Simulation summary

crystal, symmetry, system, functional, remark, result
wurtzite-type GaN with magnesium substituted on 8.33% and niobium on 4.17% of the cation sites, -, "stress-free, single Ga42Mg4Nb2N48 special quasirandom structure, lowest-barrier path found without constraints for polarization reversal in 48 formula units", r²SCAN, not checked against measurements, activation barrier for ferroelectric switching 105.6 meV per formula unit
"HCOOH adsorbed on Mo(110), with half a layer of O in threefold hollows (2×1)", -, "coverage 0.89 per nm², intact", r2SCAN+rVV10, "not checked against measurements; at best metastable, as a reacted form is lower in r2SCAN+rVV10", E_ads (negative for stable adsorption) -1.25 eV
RhSi, "Pnma, orthorhombic", "interstitial O (O_{i}) diffusion, at the top of the highest barrier on the 3D diffusion pathway, 2 Si and 2 Rh neighboring O", r²SCAN, -, QTAIM atomic charge q(O) -1.47 e; O Bader volume 9.3 Å³
alpha-quartz O2Si, "P3_221, trigonal", "B–Ga complex (BSi–GaSi), charge -1, spin 1/2, about C1 symmetry, nucleus: Si with 4 O at 1.60 to 1.62 Å, 3.56 Å from the atom with the most spin", r2SCAN on HSE06 geometries, the isotropic part lacks core polarization, ²⁹Si a_iso 4.20 MHz; anisotropic ²⁹Si hyperfine constant b (A∥ = a + 2b) -0.54 MHz
"H-transfer step from adsorbed BHCl to the Rh(111) surface, BHCl* → BCl* + H*", -, -, rev-vdW-DF2, this method missed its lab check; the saddle is mainly another motion than the bond's breaking, activation energy from the adsorbed reactant 0.03 eV
"bare Ge(100), with buckled dimers (p(2×2))", -, surface Ge atom (bonded to 3 Ge; level with the surface's top heavy atom; one of 4 alike), r2SCAN ΔSCF on r2SCAN+rVV10 geometries, a 3p hole stands in for the 3d one, "vacuum-referenced Ge 3d5/2 core-level binding energy calibrated against one experimental peak 33.29 eV; germanium 3d5/2 core-electron binding energy shift (ΔCEBE) from the same level in the substrate -0.51 eV; initial-state component of the Ge 3d5/2 binding energy shift with respect to the substrate line -0.52 eV; Ge 3d5/2 XPS shift due to final-state effects, measured from the substrate's own peak 0.01 eV"
gaseous Ru(CO)4(PMe3), -, name: tetracarbonyl(trimethylphosphine)ruthenium, B2GP-PLYP-D3(BJ)//ωB97X-D3(BJ), not checked against measurements; the ion is at best metastable, VDE of the anion 1.44 eV
isolated neutral Se–Pt diatomic system, -, "most stable electronic state found, E = 0 for the dissociated atoms", scalar-relativistic CCSD(T), not checked against measurements, interaction energy at a separation of 0.5 Å 3141.3 eV; interaction energy at a separation of 0.6 Å 1644.4 eV; interaction energy at a separation of 0.7 Å 927.4 eV; interaction energy at a separation of 0.8 Å 554.9 eV; interaction energy at a separation of 0.9 Å 342.6 eV; interaction energy at a separation of 1 Å 213.2 eV
"aqueous Si(OH)-NH at a corner of the cage Si4(NH)6, whose other corners bear H", -, "reactant state, dash marks the bond to be attacked", B3LYP-D4/C-PCM, -, distance between the central Si and the leaving N 1.742 Å
gas-phase dissociation AlMe2(OSiH3)⁺ → AlMe(OSiH3)⁺ + CH3, -, -, ωB97M-V//ωB97X-D3(BJ), not checked against measurements, reaction energy for dissociation at 0 K 0.85 eV
Si2Cl6 adsorbed on a bare NiAl(110) slab, -, molecularly adsorbed at 1.08 per nm², r2SCAN+rVV10, "this method missed its lab check; at best metastable, as a reacted form is lower in r2SCAN+rVV10", E_ads (negative for stable adsorption) -0.49 eV
gaseous PH3⁺, -, "doublet, cation of: phosphine", ωB97X-D3(BJ), -, harmonic frequency 1 of 6 (lowest to highest) 761 cm⁻¹; harmonic frequency 2 of 6 (lowest to highest) 1056 cm⁻¹; harmonic frequency 3 of 6 (lowest to highest) 1057 cm⁻¹; harmonic frequency 4 of 6 (lowest to highest) 2503 cm⁻¹; harmonic frequency 5 of 6 (lowest to highest) 2570 cm⁻¹; harmonic frequency 6 of 6 (lowest to highest) 2570 cm⁻¹
"elementary step cyclo[CH(SiCl2)CHCHCHCH]* → C5H5* + SiCl2* on C49-TiSi2(021) (Si termination, cell axes a < c < b)", -, -, harmonic transition-state theory on r2SCAN+rVV10//rev-vdW-DF2, the same calculation in rev-vdW-DF2 missed its lab check on barriers, "log10(k1/s⁻¹), forward step, T = 200 °C 5.9; log10(k1/s⁻¹), forward step, T = 300 °C 7.3; log10(k1/s⁻¹), forward step, T = 400 °C 8.2; log10 of the reverse rate constant in s⁻¹ at 300 °C, per site at unit coverages 5.6"
In2O3 in the amorphous phase, -, "In atom (with a share of the trapped electrons; neighbours O at 2.18, 2.22, 2.24, 2.32 and 2.36 Å; nearest metal In at 2.90 Å; 6.36 Å from the defect) at interstitial H (charge -1; as a hydroxyl; nearest metals In at 2.7 Å, In at 2.9 Å, In at 2.9 Å, In at 3.0 Å and In at 3.2 Å)", r²SCAN, "such values missed their lab check, which had only other elements; a learned potential made the glass; the structure isn't a minimum in HSE06; it may ionize in a larger cell; metals trap two of the electrons, and in HSE06 such forms are almost never as stable as charge +1; includes a lasting rearrangement of the glass; the sign means little, as η is near 1", ¹¹⁵In NMR quadrupolar coupling parameter C_Q -114 MHz; quadrupolar asymmetry 0.74
first transition state in the aqueous cleavage of the Si-N bond of Si(OH)3-NHSiH3 (a cluster model of silicon nitride) by HF2⁻ with NH4⁺, -, "3 further explicit waters, etchant at 1 mol/L, its parts already together, associative path; at this point: Si-F forms", B3LYP-D4/C-PCM, -, "distance between the central Si and the leaving N 1.711 Å; modulus of the imaginary frequency ωi 121 cm⁻¹; length of the forming Si–F bond 2.195 Å; ∠(forming bond, bond to LG) 81 °"
otherwise H-covered Si(110), -, "reaction InCl3(g) → InCl2* + Cl* (dissociative adsorption) at two bonded surface atoms (bare Si and bare Si), 1.25 nm² cell", r2SCAN+rVV10, -, In-Si bond length of the newly formed bond in the product 2.56 Å; Cl-Si bond length of the newly formed bond in the product 2.10 Å
gas-phase reaction Al(C2H5)2Cp → Al(C2H5)2 + Cp, -, -, PBE0-D3(BJ), not checked against measurements, molar reaction enthalpy at 298 K 330.5 kJ/mol; reaction entropy at 298 K and 1 bar 199 J/(mol K)
single-layer SnS with the SnS structure, -, "at +2% strain along the armchair axis with the other axis held, in a form with the polar displacement turned along the zigzag axis, on the polar form's lattice", PBEsol, not checked against measurements, total energy minus that of the polar form 11.45 meV per 4-atom cell
isolated neutral He–Ne diatomic system, -, "lowest-energy state found, ratio of the interatomic potential to the unscreened nuclear repulsion", scalar-relativistic r2SCAN, this method missed its lab check on noble gases' repulsion below 80 eV, ratio of the interatomic potential to the unscreened nuclear Coulomb repulsion at 0.6 Å 0.0915; ratio of the interatomic potential to the unscreened nuclear Coulomb repulsion at 0.7 Å 0.0768; ratio of the interatomic potential to the unscreened nuclear Coulomb repulsion at 0.8 Å 0.0622; ratio of the interatomic potential to the unscreened nuclear Coulomb repulsion at 0.9 Å 0.0481; ratio of the interatomic potential to the unscreened nuclear Coulomb repulsion at 1 Å 0.0359; ratio of the interatomic potential to the unscreened nuclear Coulomb repulsion at 1.1 Å 0.0262
reaction of adsorbed Ni(CH2CHCH2)2 with adsorbed H to form adsorbed Ni(CH2CHCH2) and adsorbed CH3CHCH2 on the Si-terminated (111) facet of NiSi2, -, -, harmonic transition-state theory on RPBE//rev-vdW-DF2, "the saddle is only one stage's, and another may be higher; DFT didn't follow the whole path", "lg(kf/s⁻¹) at 200 °C, site-normalised, unit coverages 7.4; lg(kf/s⁻¹) at 300 °C, site-normalised, unit coverages 8.5; lg(kf/s⁻¹) at 400 °C, site-normalised, unit coverages 9.3; log10 of the reverse rate constant in s⁻¹ at 300 °C, per site at unit coverages 2.2"
beta-Ga2O3, -, "Si–vacancy complex (SiGa–VGa), charge -1, spin 1/2, on the Ga site with 4 O at a mean 1.84 Å and the Ga site with 4 O at a mean 1.84 Å, about Cs symmetry, nucleus: Si with 6 O at 1.74 to 1.86 Å, part of the defect, 3.82 Å from the atom with the most spin", HSE06, this charge is never the stable one; the isotropic part lacks core polarization, ²⁹Si HFC Axx (principal value of smallest magnitude) 0.24 MHz; ²⁹Si A-tensor principal component of second-largest magnitude 1.07 MHz; ²⁹Si principal hyperfine coupling constant of largest magnitude 1.10 MHz
(2×2)-O_hcp/Ru(0001) at θ_O = 0.25, -, "C atom (in CH3Ga; bonded to 3 H and Ga) of reacted GaMe3 (split into CH3Ga (on Ru) and 2 × CH3 (on Ru)), areal coverage of 0.99 per square nanometer", r2SCAN ΔSCF on r2SCAN+rVV10 geometries, "its lab check passed, but had no case like this; other products may be lower", C 1s XPS peak position on a Fermi-referenced binding-energy scale calibrated with one measured line 283.66 eV
HCHO on Ni(111), -, -, detailed balance with unit sticking on optB88-vdW//rev-vdW-DF2, the same calculation in rev-vdW-DF2 missed its lab check on binding energies, "desorption rate constant at 200 °C, log10(k/s⁻¹) 7.0; desorption rate constant at 300 °C, log10(k/s⁻¹) 8.7; desorption rate constant at 400 °C, log10(k/s⁻¹) 9.9"
unimolecular gas-phase decomposition of CF3OCH3 to CF3 + OCH3, -, parent molecule: methyl trifluoromethyl ether, B2GP-PLYP-D3(BJ)//ωB97X-D3(BJ), not checked against measurements, bond dissociation energy at 0 K 4.36 eV
non-crystalline Si3N4 with 4.3 surface NH2 and 4.3 surface NH per square nanometer, -, "reaction MeSO3H → O3SMe* + H* (by O-H scission, opening one of the surface's Si-N bonds; MeSO3H = methanesulfonic acid), 1.16 nm² supercell, gas pressure 10 Pa", transition-state theory on r2SCAN+rVV10, "this method missed its lab check on sticking probabilities; a higher saddle may lie on the way; its edge-sharing tetrahedra may be unusually reactive; one patch of a glass that a learned potential made; the product can fall back, so it assumes a further step that takes 1 s; the slab has a lower form; with estimated vibrations", "log10(r_net / s⁻¹) per site at 150 °C, competing reactions neglected 1.3; log10(r_net / s⁻¹) per site at 250 °C, competing reactions neglected -1.5; log10(r_net / s⁻¹) per site at 350 °C, competing reactions neglected -3.4; log10(r_net / s⁻¹) per site at 450 °C, competing reactions neglected -4.8"
"dangling bond on an N atom bonded to three Ga, near Si3N4/polar-GaN interfaces", -, "1.0 Å into the GaN from interface 2, the N face, (000-1), of GaN against Si3N4, total charge 0, reaction: among the atoms of N• + H2, a step that breaks N-Si and forms N-H and Si-N", HSE06, one path at one site in one model; a more direct path may be much lower; the dangling bond's spin starts on another atom; not checked against measurements, forward energy barrier 1.04 eV
wurtzite BeO, "P6_3mc, hexagonal", Cl at an interstitial site (Cl_{i}), r²SCAN, the spin is unsure; a lower state may be missing; the guest may have taken a host atom's site, unpaired electron number in the q = +1 state 0.0; unpaired electron number in the q = -1 state 0.0
gaseous Ru(CO)2(NH3)⁺, -, "doublet, cation of: amminedicarbonylruthenium", ωB97X-D3(BJ), -, max Hirshfeld ρ_spin on one CO ligand 0.01; net Hirshfeld spin of the NH3 fragment 0.01
Hf0.5Zr0.5O2 (polar orthorhombic Pca2₁) doped with Ba on 3.12% of the cation sublattice and charge-balanced by vacancies on 1.56% of O sites, -, "(111) film, εxx = εyy = +2%, single SQS cell (Zr16Hf15BaO63)", r2SCAN+rVV10, -, crystal density 7.922 g/cm^3; effective IR-active phonon frequency 281 cm⁻¹
non-crystalline Al2O3 with 7.2 surface OH groups per square nanometer, -, "bis(cyclopentadienyl)dihydridomolybdenum adsorbed on a full inhibitor layer of bis(dimethylamino)dimethylsilane (bound by SiMe2(NMe2)2 + H* → SiC4H12N* + C2H7N; 1.8 per nm²), less one molecule per cell,, 1.11 nm² of surface per supercell", ωB97M-V//r2SCAN+rVV10, not checked against measurements; one patch of a glass that a learned potential made; the slab has a lower form, non-dissociative adsorption energy (negative if bound) -1.24 eV
"dissociative ionization of gaseous SnCl3(OCH2CF3) by electron impact to give rearranged SnCl2(OCH2CF3)⁺, neutral Cl and 2 outgoing electrons", -, -, B2GP-PLYP-D3(BJ)//ωB97X-D3(BJ), not checked against measurements, 0 K thermochemical threshold energy 11.69 eV
pristine (001) facet of m-HfO2, -, "surface Hf atom (bonded to 5 O, and to O of the adsorbate; 0.8 Å below the adsorbate-free surface's top heavy atom) beside reacted O3 (split into O2 (on Hf) and O (on Hf and O)), areal coverage of 0.95 per square nanometer", r2SCAN on r2SCAN+rVV10 geometries, "the surface is metastable, as it has a lower form; other products may be lower", "Q_Bader of Hf (ground state) 2.53 e; Hf Bader charge (core-hole state, incl. hole charge) 2.66 e"